Simulation summary

Crystal & Symmetry & System & Theory & Remark & Result & expt. \\
\hline
Bi$_{3}$PtTa$_{12}$O$_{36}$ & P1 & - & r2SCAN & the magnetic order is undecided & net magnetization 0.02 Bohr magnetons per atom & - \\
FeNb$_{3}$Se$_{6}$ & P6$_{3}$22 & - & r2SCAN & - & ΔH$_{f}$ -0.93 eV atom⁻¹ & - \\
ScNb$_{2}$O$_{6}$ & P2$_{1}$/c & (010) face & r2SCAN & - & WF 4.40 eV & - \\
Al$_{8}$As$_{7}$N & F$\bar{4}$3m & - & r2SCAN+rVV10 & - & volume per atom 20.8 Å³/atom & - \\
Ca$_{2}$Pd$_{2}$Bi & Immm & - & r2SCAN & with spin-orbit coupling & E$_{hull}$ (compound itself excluded from the hull) 54 meV atom⁻¹ & - \\
Hf$_{8}$Zr$_{7}$TcO$_{32}$ & P1 & - & r2SCAN & - & modulus of rigidity (G) 102 GPa; Young's modulus E 258 GPa & - \\
GdMg$_{2}$Cu & Cmcm & - & r2SCAN & - & ΔH$_{f}$ -0.14 eV atom⁻¹ & - \\
Ce$_{2}$MgSi$_{2}$ & P4/mbm & - & r2SCAN & - & volume per atom 24.1 Å³/atom & - \\
Ca$_{2}$Ir$_{2}$Zn & Immm & (001) face & r2SCAN & - & surface energy per unit area 0.89 J/m² & - \\
Zr$_{3}$N$_{4}$ (trizirconium tetranitride) & Pnma & interstitial fluorine & the study of a defect (r2SCAN, against HSE06's band edges) & - & mid-gap defect formation energy in the most favourable chemical-potential limit 2.76 eV; energy to form the interstitial from its elemental reservoir at a mid-gap Fermi level -1.81 eV & - \\
Zr3Ga2 & P4/mbm & (001) surface & r2SCAN & - & surface energy per unit area 2.03 J/m² & - \\
Ti$_{5}$Rh$_{6}$Cu & Immm & - & r2SCAN & - & volume per atom 14.4 Å³/atom & - \\
BaNd$_{2}$S$_{4}$ & I$\bar{4}$2d & (100) face, same facet, different termination & r2SCAN+rVV10 & may be polar & surface energy per unit area 1.08 J/m² & - \\
Li$_{3}$AgZn & P2$_{1}$/m & (21$\bar{1}$) face & r2SCAN & - & WF 3.62 eV & - \\
HgGa$_{4}$Sb$_{4}$Te & R3m & - & r2SCANh & - & net magnetization 0.00 Bohr magnetons per atom & - \\
praseodymium indate perovskite & - & - & r2SCAN & - & bulk modulus B 162 GPa & - \\
Sr$_{2}$V$_{3}$O$_{9}$ & Cc & element: V & PBEsol+U+V (U and V by linear response) & - & PBEsol+U+V max. site moment 0.73 μB & - \\
Mg$_{2}$VO$_{3}$ & I4/mmm & - & HSE06 & - & calculated energy band gap 2.52 eV & - \\
NbTe3 & P21/m & (001) surface & rev-vdW-DF2 & - & WF 4.55 eV & - \\
BeCN$_{2}$ & I$\bar{4}$m2 & - & r2SCAN & - & maximum eigenvalue of the hole effective-mass tensor 1.33 m₀; splitting between the top two valence bands at the VBM 0.00 eV; smallest energy separation to the next band among states near the valence band maximum 0.00 eV; energy separation between the VBM and the opposite-spin valence band edge 0.00 eV & - \\
Mg$_{2}$Al$_{2}$Se$_{5}$ & P$\bar{3}$m1 & - & r2SCAN+rVV10 & - & hydrogenic donor binding energy 38.4 meV; effective donor Bohr radius a$_{D}$ 20.2 Å; total (electronic + ionic) dielectric constant ε$_{0}$ for screening of a point charge 9.3 & - \\
simple cubic barium bismuth oxide & - & (110) face & r2SCAN+rVV10 & - & surface energy per unit area 0.68 J/m² & - \\
Ni16Ti7SnO32 & P-43m & - & HSE06 & - & calculated energy band gap 3.96 eV & - \\
monoclinic Li2ZrO3 & C2/c & - & r2SCAN+rVV10 & - & mass density 4.24 g/cm3; E$_{hull}$ (compound itself excluded from the hull) -24 meV atom⁻¹; cohesive energy (E$_{coh}$) 5.95 eV atom⁻¹ & density 4.15 g/cm³ \\